Computed values

crystal  space group  case  method  remark  surface energy [J/m2]  experimental value
ZrSrO₃ (001) surface  Pnma  t_film = 8.6 Å  PET-MAD-S 1.6 (machine-learned potential)  -  1.4  -
Cu₂Co (110) surface  C2/m  t_film = 7.1 Å  EAM (force field)  -  2.0  -
GaSnTe2  P4/mmm  (110) surface, 6.1 Å film  PBEsol  -  0.2  -
B2 AlRh (110) surface  -  t_film = 17.0 Å  PBEsol  doubtful: it includes the strain energy of another functional's geometry  2.2  -
CdAg₂Li (110) surface  Fm3̄m  t_film = 9.4 Å  r2SCAN+D3(BJ)  doubtful: it includes the strain energy of another functional's geometry  1.0  -
PtCuAl4  P4/mmm  (101) surface, 13.4 Å film  LDA  doubtful: it includes the strain energy of another functional's geometry  1.4  -
Ru₂LaSi₂ (100) surface  I4/mmm  t_film = 6.3 Å  r2SCAN  doubtful: it includes the strain energy of another functional's geometry  2.1  -
Pt₃Ge (010) surface  C2/m  t_film = 11.7 Å  PET-MAD-S 1.6 (machine-learned potential)  -  1.8  -
GeSiAs₂O (010) surface  Cc  t_film = 6.3 Å  PBEsol  -  0.2  -
SnBa₂ (010) surface  Pnma  t_film = 11.4 Å  MACE-MPA-0 (machine-learned potential)  -  0.4  -
CoFe  Cmmm  (010) surface, 8.0 Å film  PET-OMat-S (machine-learned potential)  -  2.3  -
zinc blende CdO (110) surface  -  t_film = 7.2 Å  PBEsol  -  0.8  CdO (Fm-3m): mean surface energy = 0.5 J/m² (rough surface enthalpy from heat of dissolution of powder, heat of solution calorimetry)
ZnAu (101̄0) surface  P6₃/mmc  t_film = 13.6 Å  SevenNet-l3i5 (machine-learned potential)  -  0.5  -
LaPd2Ge2  I4/mmm  (100) surface, 4.3 Å film  PBEsol  -  1.3  -
SnHfO₄ (100) surface  Cmmm  t_film = 13.4 Å  LDA  -  1.2  -
4H-Au  P63/mmc  (0001) surface, 16.8 Å film  SCAN  doubtful: it includes the strain energy of another functional's geometry  0.9  Au (Fm-3m): mean surface energy = 1.4 J/m² (solid-vapor)
ferroelectric orthorhombic HfO₂ (100) surface  -  t_film = 7.8 Å  PBE  doubtful: it includes the strain energy of another functional's geometry  1.2  -
ZrTiO4  I41/a  (001) surface, 5.2 Å film  PBE  doubtful: it includes the strain energy of another functional's geometry  0.7  -
Cd₂NF (112̄0) surface  R3̄m  t_film = 5.2 Å  PET-OMat-S (machine-learned potential)  -  0.9  -
TaTiSi₄ (110) surface  F222  t_film = 4.1 Å  LDA  doubtful: it includes the strain energy of another functional's geometry  2.4  -
ordered NiGa₀.₅Al₀.₅ (110) surface  Fm3̄m  t_film = 6.1 Å  PET-MAD-S 1.6 (machine-learned potential)  -  1.5  -
Ga2Al2GeO8  C2/m  (001) surface, 22.9 Å film  LDA  doubtful: it includes the strain energy of another functional's geometry  2.0  -
MnS₂ (001) surface  Fd3̄m  t_film = 9.3 Å  SevenNet-0 (machine-learned potential)  -  0.3  -
Mg₂CaSb₂ (0001) surface  P3̄m1  t_film = 22.4 Å  PBE  doubtful: it includes the strain energy of another functional's geometry  0.6  -